At the r²SCAN + harmonic transition-state theory level, an O vacancy near the interface of La-doped HfO2/SiO2 on Si(001) (1.0 Å into the amorphous HfO2 from interface 2, the first interface of SiO2 with HfO2, total charge 0, reaction: the O vacancy + H2 → 2 H on its cations) (remark: one path at one site in one model; only H's modes are counted; no tunnelling; not checked against measurements) shows a hydrogen/deuterium rate ratio of the forward reaction at 125 °C of 3.5, a hydrogen/deuterium rate ratio of the forward reaction at 400 °C of 2.5, a reverse H/D kinetic isotope effect at 125 °C of 2.5 and a reverse H/D kinetic isotope effect at 400 °C of 1.8.